Simulation summary

At the rev-vdW-DF2 level, SiCl3* → SiCl2* + Cl* on the Si-terminated Mo5Si3(110) surface shows a dTS(Si-Cl), breaking bond of 2.43 Å, a modulus of the imaginary harmonic frequency of the transition structure on a rigid slab of 12 cm^-1, a net atomic Bader charges summed over the adsorbate in the transition state of -0.55 e and an E_ZPE(TS) − E_ZPE(IS) of -0.02 eV.
According to r2SCAN, a Zn atom (bonded to 4 O; 2.50 Å from the defect) at an O vacancy holding one H (charge -1; as H on metal; the missing O was bonded to 1 In and 3 Zn; nearest metals Zn at 1.5 Å, Zn at 2.0 Å, Zn at 2.1 Å, In at 2.1 Å and In at 3.5 Å) in amorphous indium-zinc oxide (1:3 In:Zn) (remark: such values missed their lab check; a learned potential made the glass; it may ionize in a larger cell; metals trap two of the electrons, and in HSE06 such forms are almost never as stable as charge +1; the sign means little, as η is near 1) has a ⁶⁷Zn quadrupole coupling constant (C_Q) of 19.7 MHz and a ηQ of 0.91.